Calculated properties

Formula	System	Functional	d_mean(Ga), bond length [Å]	d_mean(P), bond length [Å]
monoclinic (P21/c) HfO2 with Ga on 9.38% of the cation sites and P on 9.38% of the cation sites	stress-free, one quasi-random Hf26Ga3P3O64 cell	r²SCAN+rVV10	1.971	1.551